Compound & Space group & Functional & C$_{33}$ [GPa] & C$_{44}$ [GPa] & Poisson's ratio (Voigt–Reuss–Hill average) & Longitudinal acoustic velocity (polycrystalline average) [km/s] & Aggregate shear-wave velocity V$_S$ [km/s] & Debye temperature derived from elastic moduli [K] \\
\hline
Ga$_2$Te$_5$ & I4/m, no. 87 & DFT-PBEsol & 66.68 & 17.65 & 0.164 & 2.839 & 1.800 & 189.4 \\